Relaxed structures from a DFT study of an O vacancy near the interface of HfO2/SiO2 on Si(001)

They can include metastable forms and reference structures, such as a clean host or a free molecule. Learned potentials proposed many of the starting structures, and made any amorphous part.

A periodic cell (H4Hf33O129Si122), relaxed in r2SCAN:
288
Lattice="10.8885 0 0 0 10.8885 0 1.0762 -0.3654 37.9438" pbc="T T T"
O 2.85 2.722 0.098
O 8.312 8.125 0.185
Si 9.449 9.291 0.226
Si 4.012 3.865 0.267
Si 1.983 7.024 0.315
Si 1.574 1.741 0.369
Si 4.087 9.36 0.362
Si 7.515 1.823 0.483
Si 7.241 6.942 0.488
Si 9.188 3.601 0.55
Si 0.239 8.152 1.491
Si 2.816 0.042 1.556
Si 5.675 2.783 1.599
Si 8.462 0.04 1.661
Si 3.006 5.465 1.694
Si 5.629 8.176 1.687
Si 0.093 2.772 1.814
Si 8.334 5.378 1.805
Si 4.268 1.374 2.923
Si 1.55 4.156 3.046
Si 9.802 6.806 2.978
Si 1.525 9.529 2.958
Si 7.022 9.573 2.995
Si 6.923 4.093 3.13
Si 4.335 6.805 3.091
Si 9.768 1.302 3.151
Si 5.623 0.025 4.344
Si 2.928 2.734 4.338
Si 8.4 8.175 4.332
Si 8.344 2.705 4.418
Si 0.218 5.495 4.424
Si 2.91 8.193 4.355
Si 0.248 10.84 4.45
Si 5.639 5.466 4.499
Si 4.282 9.546 5.735
Si 1.601 1.372 5.754
Si 6.975 1.358 5.756
Si 4.248 4.079 5.773
Si 9.729 4.095 5.753
Si 1.574 6.849 5.763
Si 7.054 6.84 5.771
Si 9.731 9.503 5.766
Si 2.947 0.021 7.134
Si 8.359 -0.003 7.094
Si 0.214 2.731 7.108
Si 5.635 2.731 7.115
Si 2.913 5.471 7.116
Si 8.388 5.456 7.14
Si 0.203 8.164 7.139
Si 5.661 8.194 7.112
Si 4.31 1.383 8.505
Si 9.716 1.364 8.457
Si 1.561 4.117 8.476
Si 6.998 4.085 8.479
Si 4.297 6.812 8.475
Si 9.742 6.812 8.52
Si 1.568 9.533 8.481
Si 7.026 9.547 8.489
Si 11.057 -0.016 9.817
Si 8.35 2.712 9.838
Si 2.954 2.787 9.828
Si 5.65 5.449 9.85
Si 2.951 8.184 9.842
Si 5.692 0.03 9.855
Si 11.097 5.447 9.873
Si 8.368 8.179 9.87
Si 1.56 1.383 11.071
Si 9.685 4.086 11.191
Si 1.586 6.825 11.209
Si 6.99 6.816 11.22
Si 4.351 9.541 11.189
Si 7.029 1.364 11.277
Si 4.318 4.111 11.266
Si 9.709 9.541 11.261
Si 2.964 0.087 12.404
Si 11.063 2.66 12.438
Si 2.967 5.523 12.603
Si 8.34 5.459 12.579
Si 5.681 8.19 12.625
Si 11.114 8.178 12.578
Si 8.334 -0.031 12.693
Si 5.682 2.736 12.655
Si 1.535 4.046 13.717
Si 1.668 9.611 13.76
Si 4.283 1.318 13.928
Si 9.787 1.328 13.939
Si 9.737 6.816 13.933
Si 7.016 4.119 14.044
Si 4.256 6.931 14.047
Si 7.008 9.487 14.153
Si 2.634 2.525 15.075
Si 10.94 5.185 15.079
Si 0.563 0.192 15.182
Si 8.732 2.965 15.215
Si 3.286 8.787 15.236
Si 5.103 10.41 15.24
Si 5.853 5.78 15.312
Si 8.251 7.852 15.464
O 1.574 1.401 15.616
O 9.849 4.087 15.694
O 7.068 6.772 15.774
H 0.845 5.815 16.158
O 3.07 3.325 16.422
H 5.379 -0.04 16.64
O 8.201 2.186 16.556
O 11.218 10.275 16.597
O 5.095 5.443 16.718
O 2.511 8.686 16.714
O 8.929 8.112 16.95
Si 1.306 9.392 17.569
O 6.492 3.601 17.857
Si 7.862 2.755 18.036
Si 2.606 3.392 17.971
O 10.051 5.938 17.996
O 1.08 3.989 18.087
Si 5.318 4.683 18.117
Si 9.804 7.53 18.198
O 11.241 8.271 18.245
O 9.232 3.505 18.527
O 2.702 1.919 18.61
O 3.839 4.234 18.643
Si 10.518 4.52 18.652
O 1.982 10.284 18.742
O 7.411 1.595 19.047
O 5.959 5.607 19.284
Si 2.092 0.788 19.575
O 9.019 7.771 19.631
O 0.586 1.311 19.922
O 6.647 10.139 20.022
O 10.749 4.779 20.224
Si 7.526 0.605 20.307
O 9.127 0.306 20.427
Si 6.388 5.246 20.804
O 2.945 0.624 20.937
Si 10.386 1.071 21.063
O 7.835 4.596 21.094
Si 9.213 8.034 21.223
O 5.282 4.216 21.433
Hf 5.997 8.871 21.359
O 6.378 6.727 21.492
O 10.379 9.001 21.585
O 7.107 1.223 21.73
O 3.243 5.813 21.651
Hf 9.732 4.508 21.823
O 10.018 2.457 21.904
O 4.142 8.292 21.875
O 9.346 6.625 22.085
O 1.555 7.766 22.15
O 7.873 8.612 22.056
O 2.874 3.18 22.196
Si 3.888 4.424 22.19
O 11.015 0.317 22.357
Si 3.016 7.241 22.361
O 5.353 10.357 22.63
Hf 3.212 1.094 22.852
Hf 0.698 9.288 23.132
O 11.291 4.813 23.17
Hf 7.587 6.687 23.312
O 2.59 10.015 23.361
Hf 6.56 0.894 23.621
O 1.598 1.84 23.741
O 4.939 2.034 23.677
O 3.825 4.685 23.839
O 6.472 5.071 23.783
Hf 10.438 1.591 23.953
O 8.397 2.044 24.046
O 8.86 4.895 23.953
O 3.338 7.262 24.044
O 5.876 7.672 24.015
Hf 1.878 3.842 24.197
Hf 4.44 9.249 24.168
O 11.456 7.856 24.65
Hf 10.421 6.057 24.737
O 10.62 -0.219 24.764
O 8.722 7.476 24.785
O 6.244 10.154 24.941
Hf 7.515 3.663 24.988
Hf 5.027 5.978 24.953
O 3.767 0.389 25.158
O 11.013 3.076 25.296
O 1.374 5.505 25.476
O 6.604 1.679 25.662
O 2.746 3.02 25.907
O 5.619 4.077 25.851
Hf 4.611 2.245 26.012
Hf 2.138 7.339 25.982
O 3.71 8.76 26.051
O 6.68 6.27 26.29
O 3.75 6.027 26.514
O 8.621 9.77 26.543
O 9.769 6.006 26.604
Hf 6.822 -0.256 26.821
Hf 8.276 7.595 26.783
Hf 10.515 10.459 26.809
O 1.476 0.776 26.866
O 8.016 3.732 26.932
O 1.243 9.12 26.876
Hf 3.025 10.443 26.934
O 9.95 1.498 27.148
Hf 0.964 2.707 27.17
O 4.814 0.649 27.448
O 6.516 8.771 27.604
Hf 6.436 4.863 27.794
O 5.02 3.203 28.055
O 1.881 6.919 28.062
O 9.903 7.941 28.068
O 10.442 3.954 28.232
O 7.418 1.042 28.331
O 2.32 3.76 28.314
Hf 8.893 2.594 28.417
Hf 3.242 5.538 28.505
O 7.929 6.144 28.483
Hf 9.874 5.882 28.774
O 5.174 6.222 28.837
O 2.771 9.656 28.872
O 10.61 10.335 28.907
Hf 11.681 8.514 28.994
Hf 5.649 1.689 29.258
O 0.987 1.802 29.355
O 7.196 3.399 29.422
Hf 5.771 8.189 29.414
O 5.467 10.367 29.762
O 3.751 1.381 29.9
O 11.041 6.925 30.107
Hf 2.438 2.905 30.194
O 2.968 5.026 30.399
O 7.334 8.009 30.446
O 9.566 2.403 30.513
Hf 3.624 10.236 30.546
Hf 11.073 0.37 30.647
O 9.319 4.824 30.626
O 4.359 8.323 30.853
O 0.961 9.326 30.901
O 5.577 2.759 31.215
Hf 7.581 3.417 31.422
O 0.934 3.643 31.407
Si 10.248 3.724 31.359
O 2.006 0.782 31.634
Si 7.68 8.322 31.997
O 6.967 5.105 32.123
Hf 11.08 7.674 32.14
O 9.818 0.211 32.169
O 3.202 3.279 32.214
O 2.312 7.178 32.216
O 7.502 9.905 32.204
O 7.581 1.651 32.319
O 9.094 7.677 32.299
Hf 2.159 5.191 32.406
Si 4.644 2.685 32.564
O 3.31 9.817 32.708
Si 8.315 0.292 32.775
O 4.304 1.134 32.936
O 9.657 3.476 32.883
O 6.444 7.669 32.897
Si 2.823 0.44 33.027
Hf 3.955 7.859 33.01
O 4.699 5.972 33.167
Si 6.312 6.032 33.247
O 5.369 3.389 33.839
O 11.175 8.605 33.916
O 1.956 0.728 34.322
O 8.176 0.193 34.399
O 2.181 5.24 34.368
Si 9.948 3.451 34.54
O 7.154 5.829 34.606
O 3.216 7.636 34.828
O 11.444 2.832 34.925
O 8.701 2.611 35.125
O 9.672 4.946 35.074
O 3.426 2.591 35.301
O 9.187 7.496 35.278
Si 1.909 1.964 35.39
Si 5.052 2.857 35.369
Si 2.28 6.441 35.443
Si 10.696 8.142 35.373
Si 7.764 1.327 35.476
O 6.149 1.638 35.499
Si 8.518 6.038 35.468
O 11.704 6.983 35.889
O 5.386 3.857 36.61
O 10.741 9.278 36.572
O 1.807 1.318 36.874
O 2.821 5.844 36.864
O 8.181 0.846 36.951
O 7.998 5.86 36.996
H 5.811 9.571 37.096
H 10.729 3.681 37.16
O 4.092 7.85 37.822

A periodic cell (H4Hf33O129Si122), relaxed in r2SCAN:
288
Lattice="10.8885 0 0 0 10.8885 0 1.0762 -0.3654 37.9438" pbc="T T T"
O 2.865 2.737 0.119
O 8.313 8.124 0.175
Si 9.452 9.287 0.233
Si 4.042 3.865 0.266
Si 2.005 7.045 0.334
Si 1.598 1.747 0.399
Si 4.102 9.386 0.389
Si 7.199 6.982 0.487
Si 7.53 1.824 0.551
Si 9.198 3.6 0.59
Si 0.245 8.158 1.502
Si 2.83 0.056 1.587
Si 5.684 2.792 1.632
Si 8.486 0.035 1.695
Si 3.032 5.473 1.695
Si 5.632 8.207 1.728
Si 0.111 2.777 1.841
Si 8.316 5.4 1.783
Si 4.278 1.385 2.951
Si 9.793 6.812 2.975
Si 1.531 9.536 2.972
Si 7.037 9.587 3.029
Si 6.934 4.114 3.142
Si 1.57 4.17 3.055
Si 4.343 6.813 3.11
Si 9.79 1.304 3.177
Si 5.633 0.039 4.368
Si 2.937 2.747 4.357
Si 8.355 2.716 4.425
Si 0.221 5.504 4.422
Si 2.914 8.199 4.368
Si 8.409 8.18 4.35
Si 5.649 5.476 4.517
Si 0.263 10.843 4.474
Si 4.288 9.552 5.747
Si 1.613 1.38 5.771
Si 6.986 1.373 5.769
Si 4.257 4.089 5.788
Si 9.74 4.103 5.759
Si 7.063 6.847 5.787
Si 1.573 6.856 5.77
Si 9.74 9.509 5.781
Si 2.956 0.027 7.147
Si 8.366 0.006 7.103
Si 0.22 2.738 7.117
Si 5.642 2.74 7.128
Si 2.915 5.48 7.122
Si 8.398 5.46 7.149
Si 5.667 8.2 7.124
Si 0.209 8.169 7.152
Si 4.319 1.388 8.515
Si 9.722 1.371 8.466
Si 1.567 4.123 8.482
Si 7.005 4.093 8.489
Si 4.3 6.818 8.482
Si 9.748 6.816 8.528
Si 1.575 9.538 8.49
Si 7.032 9.555 8.495
Si 11.061 -0.011 9.823
Si 8.353 2.716 9.845
Si 2.96 2.793 9.83
Si 2.956 8.188 9.85
Si 5.698 0.033 9.863
Si 5.653 5.455 9.856
Si 11.102 5.451 9.878
Si 8.372 8.185 9.872
Si 1.567 1.389 11.071
Si 9.689 4.092 11.193
Si 1.59 6.828 11.214
Si 6.994 6.824 11.222
Si 4.358 9.544 11.195
Si 7.032 1.367 11.283
Si 4.322 4.113 11.269
Si 9.711 9.545 11.264
Si 2.971 0.094 12.403
Si 11.066 2.664 12.433
Si 2.969 5.522 12.605
Si 8.344 5.468 12.578
Si 5.684 8.19 12.633
Si 11.115 8.181 12.579
Si 8.334 -0.031 12.696
Si 5.682 2.737 12.657
Si 1.534 4.048 13.714
Si 1.673 9.614 13.75
Si 4.284 1.32 13.934
Si 9.791 1.332 13.93
Si 9.739 6.822 13.936
Si 7.018 4.126 14.034
Si 4.258 6.925 14.052
Si 7.007 9.49 14.159
Si 2.628 2.525 15.072
Si 10.943 5.189 15.079
Si 0.562 0.191 15.17
Si 8.734 2.972 15.196
Si 3.283 8.781 15.227
Si 5.099 10.408 15.245
Si 5.854 5.772 15.318
Si 8.246 7.854 15.467
O 1.573 1.397 15.617
O 9.849 4.09 15.685
O 7.064 6.772 15.771
H 0.846 5.816 16.161
O 3.058 3.341 16.412
O 8.185 2.191 16.524
H 5.372 -0.046 16.646
O 11.202 10.255 16.572
O 5.115 5.418 16.728
O 2.494 8.661 16.695
O 8.915 8.108 16.955
Si 1.288 9.371 17.545
O 6.471 3.551 17.889
Si 7.86 2.725 18.018
Si 2.591 3.393 17.961
O 10.032 5.925 17.994
O 1.066 3.987 18.081
Si 5.315 4.655 18.13
Si 9.79 7.515 18.2
O 11.229 8.255 18.233
O 9.221 3.486 18.509
O 2.681 1.909 18.573
O 3.826 4.223 18.643
Si 10.501 4.507 18.652
O 1.968 10.272 18.704
O 7.451 1.515 18.983
O 5.956 5.575 19.3
Si 2.072 0.774 19.533
O 9.009 7.756 19.632
O 0.57 1.294 19.898
O 6.67 10.085 19.997
O 10.728 4.757 20.223
Si 7.535 0.56 20.27
O 9.132 0.273 20.454
Si 6.394 5.197 20.816
O 2.937 0.598 20.882
Si 10.397 1.048 21.066
O 7.838 4.54 21.09
Si 9.205 8.006 21.227
Hf 6.003 8.812 21.326
O 5.288 4.167 21.444
O 6.392 6.674 21.511
O 10.375 8.969 21.59
O 7.078 1.225 21.661
O 3.256 5.769 21.667
Hf 9.727 4.48 21.836
O 10.039 2.432 21.911
O 4.149 8.243 21.881
O 9.33 6.595 22.08
O 7.866 8.585 22.061
O 2.854 3.152 22.176
Si 3.891 4.376 22.197
O 1.552 7.705 22.16
O 11.053 0.295 22.346
Si 3.018 7.196 22.374
O 5.392 10.291 22.589
Hf 3.154 1.047 22.797
Hf 0.698 9.244 23.132
O 11.302 4.825 23.157
Hf 7.594 6.654 23.337
O 2.589 9.967 23.297
Hf 6.58 0.86 23.549
O 4.906 1.97 23.6
O 1.598 1.824 23.75
O 6.479 5.025 23.812
O 3.842 4.615 23.854
Hf 10.441 1.55 23.967
O 8.413 1.99 24.014
O 8.868 4.877 23.955
O 5.886 7.633 24.036
O 3.353 7.221 24.051
Hf 4.441 9.206 24.137
Hf 1.853 3.838 24.187
Hf 10.435 6.042 24.746
O 11.472 7.837 24.67
O 10.639 10.609 24.739
O 8.74 7.463 24.795
O 6.224 10.155 24.903
Hf 7.507 3.618 25.009
Hf 5.049 5.935 24.979
O 3.717 0.348 25.071
O 11.005 3.083 25.268
O 1.385 5.488 25.483
O 6.585 1.677 25.559
Hf 4.549 2.206 25.744
O 2.722 3.024 25.921
O 5.595 4.022 25.913
Hf 2.167 7.323 26.019
O 3.722 8.781 26.041
O 6.708 6.281 26.319
O 3.772 6.025 26.505
O 8.607 9.767 26.542
O 9.788 5.999 26.617
Hf 6.821 -0.241 26.768
Hf 8.307 7.585 26.797
Hf 10.527 10.425 26.793
O 1.458 0.782 26.865
O 7.998 3.761 26.903
O 1.284 9.12 26.882
Hf 3.023 10.481 26.915
O 9.924 1.454 27.031
Hf 0.937 2.72 27.164
O 4.696 0.881 27.365
O 6.485 8.826 27.572
Hf 6.522 4.921 27.887
O 1.978 6.915 28.085
O 9.975 7.933 28.053
O 7.261 1.139 28.202
O 10.385 3.905 28.192
Hf 8.87 2.492 28.379
O 4.923 3.658 28.419
O 2.22 3.799 28.354
Hf 3.391 5.459 28.485
O 8.016 6.188 28.548
Hf 9.943 5.828 28.775
O 5.231 6.389 28.842
O 2.754 9.749 28.89
O 10.624 10.332 28.871
Hf 0.832 8.502 28.984
Hf 5.603 1.897 29.221
O 0.903 1.876 29.378
O 7.321 3.497 29.415
Hf 5.743 8.326 29.389
O 5.404 10.49 29.68
O 3.719 1.537 29.901
O 11.097 6.891 30.112
Hf 2.316 2.982 30.237
O 9.274 1.867 30.267
O 3.032 5.087 30.391
O 7.348 8.212 30.382
Hf 3.611 10.391 30.525
Hf 10.879 0.475 30.589
O 9.565 4.708 30.716
O 4.363 8.466 30.89
O 11.741 9.317 30.904
O 5.885 2.478 31.239
Hf 8.021 3.293 31.406
O 1.925 0.867 31.61
O 1.078 3.903 31.687
Si 10.612 4.846 32.01
Si 7.675 8.412 31.951
O 3.511 3.298 32.092
O 7.056 4.943 32.067
Hf 11.116 7.781 32.112
O 9.128 7.821 32.208
O 9.882 0.086 32.288
O 2.321 7.141 32.253
O 7.455 9.966 32.32
Si 4.866 2.534 32.505
Hf 2.665 5.135 32.462
O 7.857 1.742 32.63
O 3.144 9.818 32.701
O 6.453 7.597 32.763
Si 8.411 0.262 32.923
O 4.272 1.049 32.861
Hf 3.975 7.955 32.94
Si 2.726 0.469 32.994
O 9.788 3.724 33.034
O 4.698 5.921 32.965
Si 6.363 5.942 33.092
O 5.445 3.281 33.835
O 11.182 8.616 33.913
O 1.92 0.788 34.318
O 2.257 5.226 34.388
O 8.255 0.08 34.544
O 7.155 5.833 34.512
Si 9.977 3.485 34.681
O 3.326 7.604 34.788
O 11.492 2.898 35.052
O 8.78 2.544 35.199
O 9.198 7.484 35.246
O 3.475 2.56 35.309
O 9.626 4.94 35.298
Si 1.938 1.981 35.432
Si 5.109 2.794 35.372
Si 2.349 6.455 35.439
Si 10.702 8.136 35.368
Si 7.82 1.273 35.542
O 6.198 1.574 35.532
Si 8.452 6.064 35.48
O 11.757 6.992 35.821
O 5.433 3.817 36.602
O 10.755 9.258 36.575
O 1.854 1.294 36.898
O 2.856 5.876 36.873
O 8.189 0.825 37.039
O 7.832 5.997 36.981
H 5.834 9.594 37.127
H 10.761 3.652 37.203
O 4.104 7.881 37.842

A periodic cell (H4Hf33O129Si122, charge +1, net moment 1 μB), relaxed in r2SCAN:
288
Lattice="10.8885 0 0 0 10.8885 0 1.0762 -0.3654 37.9438" pbc="T T T"
O 2.862 2.743 0.144
O 8.314 8.128 0.2
Si 9.453 9.289 0.22
Si 4.042 3.868 0.253
Si 2.007 7.043 0.316
Si 1.595 1.748 0.389
Si 4.106 9.39 0.378
Si 7.533 1.826 0.534
Si 7.2 6.98 0.476
Si 9.203 3.605 0.578
Si 0.249 8.158 1.502
Si 2.833 0.058 1.586
Si 5.687 2.794 1.631
Si 8.487 0.039 1.694
Si 3.032 5.475 1.695
Si 5.633 8.21 1.726
Si 0.108 2.779 1.841
Si 8.32 5.398 1.784
Si 4.28 1.387 2.944
Si 1.571 4.17 3.046
Si 9.796 6.812 2.967
Si 1.532 9.539 2.965
Si 7.039 9.588 3.02
Si 6.934 4.115 3.138
Si 4.342 6.816 3.103
Si 9.788 1.307 3.174
Si 5.635 0.041 4.368
Si 2.939 2.747 4.36
Si 8.355 2.719 4.431
Si 0.22 5.503 4.423
Si 2.913 8.203 4.371
Si 8.411 8.18 4.351
Si 5.647 5.478 4.516
Si 0.263 10.844 4.474
Si 4.29 9.555 5.743
Si 1.612 1.381 5.767
Si 6.987 1.373 5.768
Si 4.259 4.091 5.785
Si 9.741 4.105 5.758
Si 7.063 6.847 5.782
Si 1.574 6.855 5.766
Si 9.741 9.509 5.777
Si 8.367 0.006 7.107
Si 0.221 2.738 7.123
Si 5.643 2.74 7.133
Si 2.916 5.48 7.127
Si 5.667 8.201 7.127
Si 2.957 0.028 7.151
Si 8.397 5.461 7.154
Si 0.21 8.169 7.156
Si 4.319 1.389 8.514
Si 9.722 1.371 8.466
Si 1.567 4.123 8.483
Si 7.005 4.093 8.489
Si 4.301 6.819 8.481
Si 9.747 6.818 8.527
Si 1.576 9.539 8.489
Si 7.032 9.554 8.495
Si 11.061 -0.012 9.83
Si 2.959 2.793 9.839
Si 5.698 0.033 9.869
Si 8.353 2.716 9.854
Si 5.654 5.456 9.863
Si 11.102 5.452 9.883
Si 2.956 8.189 9.856
Si 8.371 8.184 9.88
Si 1.568 1.387 11.073
Si 9.689 4.094 11.195
Si 1.59 6.829 11.215
Si 6.994 6.823 11.226
Si 4.36 9.542 11.197
Si 7.031 1.366 11.287
Si 4.322 4.113 11.273
Si 9.71 9.545 11.265
Si 2.971 0.093 12.414
Si 11.067 2.663 12.444
Si 2.968 5.524 12.612
Si 8.344 5.465 12.591
Si 5.686 8.19 12.644
Si 11.113 8.179 12.586
Si 8.333 -0.033 12.703
Si 5.682 2.737 12.668
Si 1.533 4.052 13.717
Si 1.673 9.61 13.752
Si 4.284 1.319 13.941
Si 9.79 1.328 13.93
Si 9.74 6.821 13.941
Si 7.017 4.124 14.042
Si 4.254 6.928 14.054
Si 7.007 9.49 14.166
Si 2.626 2.529 15.084
Si 10.946 5.19 15.094
Si 0.561 0.186 15.182
Si 8.734 2.965 15.212
Si 3.28 8.782 15.242
Si 5.848 5.771 15.333
Si 5.101 10.413 15.258
Si 8.25 7.852 15.481
O 1.569 1.397 15.607
O 9.851 4.086 15.677
O 7.064 6.771 15.761
H 0.851 5.818 16.171
O 3.052 3.346 16.415
O 8.189 2.179 16.53
O 11.203 10.247 16.572
H 5.382 -0.04 16.656
O 5.103 5.43 16.734
O 2.49 8.657 16.697
O 8.918 8.105 16.959
Si 1.286 9.367 17.56
O 6.479 3.566 17.853
Si 7.856 2.727 18.026
Si 2.588 3.392 17.972
O 10.031 5.919 17.984
O 1.065 3.989 18.079
Si 5.317 4.657 18.136
Si 9.788 7.507 18.212
O 11.228 8.246 18.233
O 9.223 3.483 18.501
O 2.678 1.902 18.564
O 3.83 4.216 18.643
Si 10.5 4.506 18.661
O 1.969 10.273 18.705
O 7.423 1.529 18.99
O 5.963 5.572 19.299
Si 2.074 0.775 19.542
O 9.003 7.749 19.632
O 0.572 1.295 19.898
O 6.667 10.085 19.993
O 10.727 4.764 20.225
Si 7.53 0.56 20.271
O 9.131 0.284 20.428
Si 6.398 5.199 20.821
O 2.943 0.598 20.882
Si 10.391 1.051 21.062
O 7.841 4.538 21.082
Si 9.204 8.008 21.23
Hf 6.001 8.817 21.332
O 5.289 4.168 21.441
O 6.397 6.678 21.508
O 10.381 8.968 21.572
O 7.083 1.219 21.666
O 3.257 5.768 21.663
Hf 9.725 4.481 21.845
O 10.036 2.436 21.905
O 4.148 8.242 21.872
O 9.329 6.597 22.08
O 7.869 8.591 22.061
O 2.859 3.15 22.173
Si 3.892 4.377 22.197
O 1.552 7.705 22.153
O 11.039 0.293 22.342
Si 3.018 7.196 22.37
O 5.385 10.296 22.59
Hf 3.159 1.047 22.803
Hf 0.697 9.242 23.126
O 11.304 4.827 23.155
Hf 7.594 6.66 23.341
O 2.586 9.967 23.293
Hf 6.58 0.859 23.555
O 4.909 1.974 23.603
O 1.596 1.823 23.743
O 6.48 5.029 23.808
O 3.841 4.616 23.852
Hf 10.439 1.549 23.966
O 8.412 1.992 24.013
O 8.869 4.878 23.95
O 3.353 7.222 24.046
O 5.885 7.637 24.03
Hf 4.437 9.207 24.137
Hf 1.853 3.838 24.185
Hf 10.436 6.042 24.747
O 11.472 7.836 24.665
O 10.64 10.608 24.736
O 8.743 7.465 24.796
O 6.221 10.154 24.904
Hf 7.506 3.62 25.007
Hf 5.048 5.937 24.976
O 3.714 0.35 25.066
O 11.004 3.085 25.264
O 1.386 5.487 25.482
O 6.586 1.677 25.562
Hf 4.55 2.21 25.747
O 2.721 3.024 25.918
O 5.595 4.024 25.909
Hf 2.166 7.323 26.015
O 3.721 8.782 26.04
O 6.708 6.281 26.315
O 3.772 6.027 26.503
O 8.606 9.766 26.541
O 9.788 5.996 26.616
Hf 6.82 -0.244 26.768
Hf 8.306 7.585 26.796
Hf 10.525 10.425 26.789
O 1.456 0.783 26.864
O 7.997 3.76 26.902
O 1.281 9.119 26.878
Hf 3.021 10.482 26.911
O 9.923 1.455 27.026
Hf 0.934 2.721 27.159
O 4.693 0.88 27.364
O 6.488 8.82 27.571
Hf 6.519 4.921 27.883
O 1.973 6.912 28.082
O 9.973 7.93 28.053
O 7.259 1.136 28.203
O 10.383 3.902 28.193
Hf 8.868 2.49 28.374
O 4.921 3.653 28.413
O 2.219 3.796 28.353
Hf 3.388 5.459 28.48
O 8.014 6.186 28.547
Hf 9.94 5.827 28.77
O 5.228 6.386 28.84
O 2.751 9.745 28.884
O 10.622 10.331 28.869
Hf 0.83 8.501 28.978
Hf 5.601 1.895 29.215
O 0.901 1.874 29.38
O 7.318 3.495 29.413
Hf 5.744 8.321 29.386
O 5.4 10.481 29.674
O 3.719 1.533 29.904
O 11.093 6.891 30.114
Hf 2.315 2.978 30.233
O 9.269 1.864 30.267
O 3.03 5.087 30.389
O 7.348 8.211 30.384
Hf 3.606 10.386 30.517
Hf 10.876 0.474 30.584
O 9.563 4.703 30.718
O 4.362 8.46 30.891
O 11.744 9.317 30.9
O 5.888 2.471 31.239
Hf 8.019 3.289 31.397
O 1.926 0.866 31.612
O 1.078 3.902 31.687
Si 10.612 4.846 32.006
Si 7.673 8.414 31.95
O 3.513 3.299 32.091
O 7.057 4.94 32.069
Hf 11.114 7.78 32.1
O 9.127 7.825 32.216
O 9.883 0.083 32.289
O 2.319 7.141 32.255
O 7.451 9.968 32.322
Si 4.867 2.532 32.5
Hf 2.665 5.136 32.45
O 7.86 1.747 32.642
O 3.148 9.818 32.703
O 6.453 7.597 32.764
Si 8.411 0.263 32.918
O 4.272 1.054 32.877
Hf 3.977 7.955 32.929
Si 2.728 0.468 32.992
O 9.793 3.724 33.039
O 4.698 5.92 32.966
Si 6.362 5.942 33.088
O 5.445 3.282 33.833
O 11.19 8.612 33.913
O 1.924 0.788 34.319
O 2.249 5.224 34.385
O 8.259 0.078 34.544
O 7.156 5.832 34.512
Si 9.98 3.486 34.678
O 3.33 7.604 34.79
O 11.492 2.898 35.065
O 8.786 2.546 35.215
O 3.477 2.562 35.326
O 9.629 4.937 35.309
O 9.202 7.483 35.259
Si 1.939 1.982 35.424
Si 5.11 2.793 35.361
Si 2.35 6.455 35.425
Si 10.709 8.131 35.359
Si 7.822 1.274 35.532
O 6.2 1.577 35.539
Si 8.455 6.061 35.471
O 11.764 6.997 35.838
O 5.432 3.816 36.601
O 10.753 9.258 36.573
O 1.853 1.295 36.898
O 2.861 5.872 36.866
O 8.184 0.82 37.037
O 7.834 5.996 36.979
H 5.837 9.599 37.117
H 10.779 3.672 37.203
O 4.106 7.883 37.849
